Computed values

When W₇Ta [P4/mmm] is calculated with GFN1-xTB (tight binding), the elastic constant C44 is 200.9 GPa, the Poisson's ratio (Hill average) is 0.293, the longitudinal speed of sound in a polycrystal is 5.372 km/s, the transverse speed of sound in a polycrystal is 2.906 km/s and the elastic Debye temperature is 378.5 K.

When cesium hexafluororhenate(IV) (Cs₂ReF₆) [P3̄m1] is calculated with SevenNet-0+D3(BJ) (machine-learned potential), the elastic constant C44 is 9.50 GPa, the Poisson's ratio (Hill average) is 0.319, the longitudinal speed of sound in a polycrystal is 2.614 km/s, the transverse speed of sound in a polycrystal is 1.348 km/s and the elastic Debye temperature is 168.2 K.

We ran MACE-MPA-0 (machine-learned potential) on Y4TiSb5 [I4/m] and found that its elastic constant C44 is 23.85 GPa, its Poisson's ratio (Hill average) is 0.252, its longitudinal speed of sound in a polycrystal is 4.286 km/s, its transverse speed of sound in a polycrystal is 2.469 km/s and its elastic Debye temperature is 268.0 K.

When Sn₂PbBa₃O₉ [P3̄m1] is calculated with MACE-MPA-0 (machine-learned potential), the elastic constant C44 is 75.75 GPa, the Poisson's ratio (Hill average) is 0.256, the longitudinal speed of sound in a polycrystal is 5.510 km/s, the transverse speed of sound in a polycrystal is 3.155 km/s and the elastic Debye temperature is 420.9 K.

When Au₆CrHf [P4/mmm] is calculated with MACE-MPA-0 (machine-learned potential) (remark: not the ground state), the elastic constant C44 is 35.88 GPa, the Poisson's ratio (Hill average) is 0.411, the longitudinal speed of sound in a polycrystal is 3.179 km/s, the transverse speed of sound in a polycrystal is 1.234 km/s and the elastic Debye temperature is 158.3 K.

We ran SevenNet-l3i5 (machine-learned potential) on InTiF₆ [R3̄] (remark: doubtful: it relaxed to a cell whose proportions differ from the given one's by over 8%) and found that its elastic constant C44 is 33.31 GPa, its Poisson's ratio (Hill average) is 0.327, its longitudinal speed of sound in a polycrystal is 4.699 km/s, its transverse speed of sound in a polycrystal is 2.381 km/s and its elastic Debye temperature is 298.3 K.

We ran PET-OMat-S (machine-learned potential) on Co₅NiGe₃ [P6₃/mcm] and found that its elastic constant C44 is 32.30 GPa, its Poisson's ratio (Hill average) is 0.389, its longitudinal speed of sound in a polycrystal is 5.269 km/s, its transverse speed of sound in a polycrystal is 2.248 km/s and its elastic Debye temperature is 334.1 K.

We ran r2SCAN on MoSc₂S [R3̄m] (remark: doubtful: the cell is unstable against strain in DFT) and found that its elastic constant C44 is 38.79 GPa, its Poisson's ratio (Hill average) is 0.380, its longitudinal speed of sound in a polycrystal is 5.330 km/s, its transverse speed of sound in a polycrystal is 2.349 km/s and its elastic Debye temperature is 297.5 K.